Calculated properties

When gaseous RuH(NHSi(NH2)3)(cymene) (cymene: p-cymene) is calculated with ωB97X-D3(BJ), the dipole moment is 1.89 D.
We ran scalar-relativistic r2SCAN on a single gas-phase pair of neutral Rb and Pt atoms (most stable electronic state found, plus sign indicates excess positive charge on the Pt side) and found that its dipole moment (0.35 Å apart) is -2.42 D, its dipole moment (0.4 Å apart) is -2.81 D, its dipole moment (0.45 Å apart) is -1.59 D, its dipole moment (0.5 Å apart) is 0.05 D, its dipole moment (0.6 Å apart) is -0.67 D and its dipole moment (0.7 Å apart) is -2.67 D.
When gaseous [Ga(OtBu)]2 is calculated with PBE0-D3(BJ), the dipole moment is 0.02 D, the HOMO energy is -5.53 eV, the calculated HOMO-LUMO gap is 4.83 eV, the zero-point energy is 659.7 kJ/mol, the standard entropy at 298 K is 545 J/(mol K) and the harmonic wavenumber of the strongest infrared band is 958 cm-1.
When gaseous PH2(SiMe3) is calculated with PBE0-D3(BJ), the dipole moment is 1.53 D, the HOMO energy is -7.05 eV, the calculated HOMO-LUMO gap is 6.70 eV, the zero-point energy is 337.4 kJ/mol, the standard entropy at 298 K is 391 J/(mol K) and the harmonic wavenumber of the strongest infrared band is 864 cm-1.
We ran PBE0-D3(BJ) on gaseous Ru(hfac)2(CO)2 (hfac: hexafluoroacetylacetonate) and found that its dipole moment is 0.66 D, its HOMO energy is -7.80 eV, its calculated HOMO-LUMO gap is 4.73 eV, its zero-point energy is 405.6 kJ/mol and its standard entropy at 298 K is 782 J/(mol K).
When gaseous Zr(C8H16NO)4 (C8H16NO has SMILES CC(C)N=C([O-])C(C)(C)C) (from the crystal with space group Cc, 2 formula units per primitive cell) is calculated with rev-vdW-DF2, the dipole moment is 0.01 D, the lowest harmonic wavenumber is 18 cm-1, the mean Zr-O bond length is 2.211 Å and the mean Zr-N bond length is 2.315 Å.
When gaseous Hf(CH3O)3(HCHO) is calculated with ωB97X-D3(BJ), the dipole moment is 1.38 D.
We ran ωB97M-V without VV10//ωB97X-D3(BJ) on gaseous BHCl2 (name: dichloroborane) and found that its dipole moment is 0.48 D.
We ran PBE0-D3(BJ) on gaseous SiF3(OPh) and found that its dipole moment is 2.08 D, its HOMO energy is -7.23 eV, its calculated HOMO-LUMO gap is 6.56 eV, its zero-point energy is 276.9 kJ/mol, its standard entropy at 298 K is 414 J/(mol K) and its harmonic wavenumber of the strongest infrared band is 1308 cm-1.
When gaseous Ru(C2H4)(CO)2 (name: dicarbonyl(ethylene)ruthenium) is calculated with ωB97M-V without VV10//ωB97X-D3(BJ), the dipole moment is 2.70 D.
When gaseous PBr2 is calculated with PBE0-D3(BJ), the dipole moment is 0.37 D, the HOMO energy is -6.59 eV, the calculated HOMO-LUMO gap is 3.29 eV, the zero-point energy is 5.8 kJ/mol, the standard entropy at 298 K is 310 J/(mol K) and the harmonic wavenumber of the strongest infrared band is 418 cm-1.
When a single gas-phase pair of neutral Co and As atoms (most stable electronic state found, plus sign indicates excess positive charge on the As side) is calculated with scalar-relativistic r2SCAN, the dipole moment (2 Å apart) is -3.03 D.
When gaseous Hf(C5H4tBu)2Cl2 (from the crystal with space group P21, 2 formula units per primitive cell, hypothetical packing copied from the Ti analogue) is calculated with rev-vdW-DF2, the dipole moment is 4.22 D, the mean Hf-Cl bond length is 2.402 Å and the mean Hf-C bond length is 2.520 Å.
We ran scalar-relativistic r2SCAN on a single gas-phase pair of neutral Kr and W atoms (most stable electronic state found, plus sign indicates excess positive charge on the W side) and found that its dipole moment (0.35 Å apart) is -1.62 D, its dipole moment (0.4 Å apart) is 0.22 D, its dipole moment (0.45 Å apart) is 1.88 D, its dipole moment (0.5 Å apart) is -3.27 D, its dipole moment (0.6 Å apart) is -3.53 D and its dipole moment (0.7 Å apart) is -2.98 D.
We ran ωB97X-D3(BJ) on gaseous RuO3(OH)2 (remark: a species has a lower, rearranged form) and found that its dipole moment is 1.72 D.
When a single gas-phase pair of neutral Sc and Cs atoms (most stable electronic state found, plus sign indicates excess positive charge on the Cs side) is calculated with scalar-relativistic r2SCAN, the dipole moment (0.25 Å apart) is 1.30 D, the dipole moment (0.3 Å apart) is 2.26 D, the dipole moment (0.35 Å apart) is 0.22 D, the dipole moment (0.4 Å apart) is -2.09 D, the dipole moment (0.45 Å apart) is -1.85 D and the dipole moment (0.5 Å apart) is -1.04 D.
We ran ωB97X-D3(BJ) on gaseous Ru(NH2NH)Cp(CO)2 and found that its dipole moment is 3.82 D.
We ran PBE0-D3(BJ) on gaseous WOBr2 (remark: a ground state's spin is unsure) and found that its dipole moment is 0.86 D, its HOMO energy is -6.78 eV, its calculated HOMO-LUMO gap is 3.44 eV, its zero-point energy is 11.7 kJ/mol and its standard entropy at 298 K is 363 J/(mol K).
When a single gas-phase pair of neutral Sc and Cu atoms (most stable electronic state found, plus sign indicates excess positive charge on the Cu side) is calculated with scalar-relativistic r2SCAN, the dipole moment (1.1 Å apart) is -5.63 D, the dipole moment (1.2 Å apart) is -5.31 D, the dipole moment (1.3 Å apart) is -5.06 D, the dipole moment (1.4 Å apart) is -4.97 D, the dipole moment (1.5 Å apart) is -4.97 D and the dipole moment (1.6 Å apart) is -5.04 D.
We ran ωB97X-D3(BJ) on gaseous HfCp2Cl2 and found that its dipole moment is 4.73 D.
When gaseous Mg(vinyl)2 (name: divinylmagnesium) is calculated with ωB97M-V without VV10//ωB97X-D3(BJ), the dipole moment is 0.38 D.
When a single gas-phase pair of neutral Sn and Ba atoms (most stable electronic state found, plus sign indicates excess positive charge on the Ba side) is calculated with scalar-relativistic r2SCAN, the dipole moment (2.4 Å apart) is 8.14 D, the dipole moment (2.6 Å apart) is 6.92 D and the dipole moment (2.8 Å apart) is 8.07 D.
We ran PBE0-D3(BJ) on gaseous MoO2Br2 and found that its dipole moment is 1.44 D, its HOMO energy is -9.21 eV, its calculated HOMO-LUMO gap is 5.38 eV, its zero-point energy is 22.5 kJ/mol, its standard entropy at 298 K is 359 J/(mol K) and its harmonic wavenumber of the strongest infrared band is 1031 cm-1.
We ran PBE0-D3(BJ) on gaseous GeH2Me2 and found that its dipole moment is 0.70 D, its HOMO energy is -8.50 eV, its calculated HOMO-LUMO gap is 8.33 eV, its zero-point energy is 233.0 kJ/mol, its standard entropy at 298 K is 312 J/(mol K) and its harmonic wavenumber of the strongest infrared band is 2116 cm-1.
When gaseous NbOCl2 (name: dichlorooxoniobium) is calculated with ωB97M-V without VV10//ωB97X-D3(BJ), the dipole moment is 0.96 D.
When gaseous Ga(CH2tBu)Cl2 (name: dichloro(neopentyl)gallium) is calculated with ωB97M-V without VV10//ωB97X-D3(BJ), the dipole moment is 3.36 D.
We ran ωB97M-V without VV10//ωB97X-D3(BJ) on gaseous BH(NH2)2 (name: diaminoborane) and found that its dipole moment is 1.33 D.
When gaseous Nb(dmamp)2(NtBu)Cl (from the crystal with space group P21/c, 4 formula units per primitive cell, hypothetical packing copied from the Ta analogue) is calculated with rev-vdW-DF2, the dipole moment is 3.53 D, the mean Nb-Cl bond length is 2.431 Å, the mean Nb-N bond length is 2.293 Å and the mean Nb-O bond length is 1.958 Å.
When gaseous AlMeI2 (name: diiodo(methyl)aluminium) is calculated with ωB97M-V without VV10//ωB97X-D3(BJ), the dipole moment is 1.65 D.
When gaseous Nb(NtBu)(NEt2) (name: (tert-butylimido)(diethylamido)niobium) is calculated with ωB97M-V without VV10//ωB97X-D3(BJ) (remark: a ground state's spin is unsure), the dipole moment is 1.68 D.
We ran scalar-relativistic r2SCAN on a single gas-phase pair of neutral Cr and La atoms (most stable electronic state found, plus sign indicates excess positive charge on the La side) and found that its dipole moment (2.2 Å apart) is 3.04 D.
When gaseous PS (name: phosphorus monosulfide) is calculated with ωB97M-V without VV10//ωB97X-D3(BJ), the dipole moment is 0.69 D.